First-principles data

Task: estimate the hybrid DFT (HSE06) result for cubic intermetallic Ca4Cu [#221].
Answer: calculated band gap Eg 0.00 eV

Task: estimate the DFT-PBEsol result for TaW5 [Cmmm].
Answer: K0 305 GPa

Task: estimate the DFT-PBEsol result for SnGe5C2 [R3m] (+1.5% biaxial strain in the (0001) plane).
Answer: average volume per atom 19.1 Å³/atom

Task: estimate the PET-OMat-S (machine-learned potential) result for monoclinic lutetium titanium oxide Lu2Ti2O7 [#12] (-1.5% strain applied along the [001] axis).
Answer: average volume per atom 14.3 Å³/atom

Q: What does r2SCAN+D3(BJ)-ATM give for orthorhombic intermetallic V2Al [#63] (+3% biaxial strain in (010), no Poisson relaxation)?
A: The calculated band gap Eg is 0.00 eV.

Q: What does hybrid DFT (HSE06) give for orthorhombic Al3GaC2O2 [#42] (-0.8% strain applied along the [010] axis)?
A: The average volume per atom is 11.3 Å³/atom.

Task: estimate the DFT (r2SCAN) result for orthorhombic CaSO4 [#31].
Answer: calculated minimum direct band gap 7.157 eV

Q: What does DFT (r2SCAN) give for orthorhombic intermetallic TaAu3 [#47]?
A: The density is 18.35 g/cm3, the nearest-neighbor distance averaged over all atoms is 2.859 Å, the length of lattice vector a is 2.922 Å, the cell length b is 3.876 Å, the lattice constant c is 6.168 Å and the shortest Au nearest-neighbor distance is 2.842 Å.

Q: What does DFT-PBEsol give for rhombohedral magnesium cadmium zinc sulfide MgCd2ZnS4 [#160] (remark: without LO-TO splitting)?
A: The ω_max(Γ) is 371 cm-1.

Task: estimate the DFT (r2SCAN) result for orthorhombic rubidium silver fluoride Rb3AgF4 [#71].
Answer: average volume per atom 20.7 Å³/atom

Q: What does DFT-PBEsol give for monoclinic Zn2Si2PSb3 [#5]?
A: The average volume per atom is 24.7 Å³/atom.

Task: estimate the HISS result for tetragonal silver gallium selenide AgGaSe2 [#115].
Answer: calculated minimum direct band gap 1.390 eV
When AgGaSe2 (I-42d) is measured, the band gap is 1.83 eV (direct).